We ran HSE06 at r2SCAN's lattice on a pair made of the H interstitial and a Be substitutional on In in zinc-blende indium phosphide (trigonal C_3v center, charge q = 0) (remark: further local modes may be missing) and found that its defect bond length d_H-P from a single-k-point calculation in the 64-site supercell is 1.417 angstrom and its defect bond length d_Be-H from a single-k-point calculation in the 64-site supercell is 2.079 angstrom.